Calculated properties

Y₂NiCu (P2₁/m, #11) / r²SCAN / calculated energy band gap 0.00 eV
RaCeBr₄ (C2/c, #15) / r²SCAN+U / calculated energy band gap 0.07 eV
Sc3Np(BO3)4 (C2) / HSE06 / calculated energy band gap 3.94 eV
Hf₃TaN₂ (Cmcm, #63) / r²SCAN / calculated energy band gap 0.00 eV
RbPb₂IO₆ (P2₁/c, #14) / HSE06 / calculated energy band gap 3.78 eV
Tl2MnCr3F12 (R-3m) / HSE06 / calculated energy band gap 0.00 eV
RbRh₅S₈ (C2/m, #12) / HSE06 / calculated energy band gap 1.43 eV
Bi₄Po₃S₃ (R3m, #160) / r²SCAN+rVV10 / calculated energy band gap 0.32 eV
BaYCoMnO₅ (P4mm, #99) / HSE06 / calculated energy band gap 0.00 eV
Hg₃PaSe₂Br₆ (C2/m, #12) / HSE06 / calculated energy band gap 0.69 eV
BaSrAg2O4 (I4/mmm) / HSE06 / calculated energy band gap 0.00 eV
AmTaN₃ (Pnma, #62) / HSE06 / calculated energy band gap 0.00 eV